Computed values

Formula; Symmetry; Case; Method; Remark; Energy relative to the unstrained cell [meV/atom]; Mean in-plane stress, positive in tension [GPa]
Al3In; I4/mmm; -1% biaxial strain in the (001) plane; RPBE; doubtful: the k-mesh, or the interpolation on it, may be too coarse; 0.821; -0.731